- bare Ag(111), ordered monolayer of the thiol C11H24OS (R-SH → RS* + ½ H2, R = 11-hydroxyundecyl), 5.56 molecules per nm², 2 per cell: r²SCAN+rVV10 on rev-vdW-DF2 geometries (remark: not checked against measurements) Φ_bare 4.53 eV
- second transition state in the aqueous cleavage of the Si-O bond of SiF3-OHf(OH)3 (a cluster model of a silicate of Hf) by HF, 3 further explicit waters, etchant at 1 mol/L, associative path; at this point: 2 H transfers: ωB97M-V/SMD//B3LYP-D4 Si–O(leaving group) Wiberg bond index 0.72, q_IAO(central Si) 2.04 e, leaving-oxygen IAO charge -0.95 e
- MnCl2(10-14), reaction Mn* + dmpe(g) → Mn(dmpe)* (dmpe = 1,2-bis(dimethylphosphino)ethane) at a top Mn atom (originally bonded to 5 Cl), periodic surface cell, 1.58 nm² in area: r²SCAN+rVV10 (remark: not checked against measurements) ΔE_uptake of the ligand -2.07 eV
- zinc-blende SiC (3C, F-43m) containing 7.6×10²⁰ B atoms/cm³ in place of 1.56% of the Si atoms, neutral dopants on a regular lattice, r2SCAN cell of the dopant-free crystal, SOC off: LAK on r²SCAN geometries (remark: not checked against measurements) Fermi level depth below the valence band maximum (undoped host, rigid-band approximation, same hole concentration) 0.099 eV, Fermi-level density of states N(EF) for the same number of holes in rigid host bands 1.1e+22 per eV per cm³
- ScAl in Pm-3m, iron diffusing by the vacancy mechanism, substituting for Al, as a complex with a vacant Al site: PBEsol on r²SCAN geometries (remark: not checked against measurements) vacancy–solute binding energy, positive for attraction 0.14 eV
- hexagonal La2O3 in P-3m1, Zr on La's site next to a vacancy of O, charge +1, on the O site with 6 La at 2.73 Å: DFT (r2SCAN) (remark: such values missed their lab check, which had only other elements) ΔEB(La 3d) w.r.t. perfect bulk (initial-state approx., 1 atom, 3.0 Å from defect center) 0.01 eV, La 3d binding energy shift from the defect-free crystal in the initial-state approximation, for one atom 3.1 Å from the defect centre (lower value of 2 site types at this distance) 0.05 eV, La 3d BE shift vs. defect-free bulk in the initial-state approximation (single atom 3.1 Å from the defect centre, higher-valued of 2 environments at this distance) 0.11 eV, ΔEB(La 3d) w.r.t. perfect bulk (initial-state approx., 1 atom, 3.2 Å from defect center) -0.03 eV, ΔEB(La 3d) w.r.t. perfect bulk (initial-state approx., 1 atom, 4.0 Å from defect center) 0.27 eV, ΔEB(La 3d) w.r.t. perfect bulk (initial-state approx., 1 atom, 4.2 Å from defect center) 0.21 eV
- β-Si3N4 in P63/m, interstitial Rh, charge +2, spin 1/2, about Ci symmetry, nucleus: N with 3 Si at 1.75 to 1.76 Å and 1 Rh at 2.49 Å, 2.49 Å from the atom with the most spin, mean of 2 alike: DD-PBE0 on HSE06 geometries isotropic hyperfine parameter A_iso of ¹⁴N 16.2 MHz, nitrogen-14 anisotropic hyperfine parameter (A∥ − a)/2 5.38 MHz, ¹⁴N NQCC -1.27 MHz, Voronoi atomic spin population ρ 0.095 electrons
- Si on C's site near the interface of nitrided SiO2 on the polar faces of 4H-SiC, 6.4 Å into the 4H-SiC from interface 1, the Si face, (0001), of 4H-SiC against nitrided SiO2, at a site bonded to 4 Si: HISS (remark: one site in one model; the same calculation in HSE06 missed its lab check) effective correlation energy U for defect charge q = +1 0.57 eV
- the reaction SiH3N(CH3)2* → N(CH3)2* + SiH3* on Ni-terminated δ-Ni2Si(100) (axes b < a < c) precovered with 5.7 Cl per nm², 1.05 nm² cell: harmonic transition-state theory on optB88-vdW//rev-vdW-DF2 (remark: the same calculation in rev-vdW-DF2 missed its lab check on clean surfaces' barriers; the layer rearranges into a higher form than its reference, and a lower one may exist; may be too fast, as any rise to the separated fragments isn't counted) log₁₀ of the reaction probability per gas-surface collision at 300 °C, without blocking by the layer 0.0
- wurtzite AlN co-doped with Zn (16.7% of cation sites) and Zr (16.7% of cation sites), Al32Zn8Zr8N48 SQS (one configuration), (0001) film strained biaxially by -2%, homogeneous +P to -P or reverse switching through the layered hexagonal structure: DFT (LDA) (remark: the same calculation in r2SCAN+rVV10 missed its lab check; real films switch at far lower fields) intrinsic coercive field from the maximum slope of the switching path, forward 35.0 MV/cm, intrinsic coercive field for backward switching, from the steepest slope of the energy path 34.9 MV/cm
- wurtzite GaN, iron–sulfur defect pair (Fe(Ga)–S(N)), charge 0, Cs symmetry, local vibrational mode: the 3rd highest of 3, in a phonon gap: DFT (r2SCAN) mode kinetic energy fraction on the defect S 0.73, kinetic energy distribution (KED) fraction for one gallium atom 2.24 Å from the defect's sulfur 0.10, kinetic energy distribution (KED) fraction for one iron atom 2.25 Å from the defect's sulfur 0.08, kinetic energy distribution (KED) fraction for one gallium atom 2.23 Å from the defect's sulfur 0.06, polar angle θ of the displacement relative to c (defect S) 28 deg
- the aqueous cleavage of the Si-Si bond of SiH2(SiH3)-SiH3 (a cluster model of silicon) by water, 4 further explicit waters, in pure water, an alternative to the lowest path found, direct path with no adduct: ωB97M-V/C-PCM//B3LYP-D4 (remark: this method missed its lab check) Gibbs free energy barrier at 25 °C (largest rise from the reactants or any preceding minimum) 139.6 kJ/mol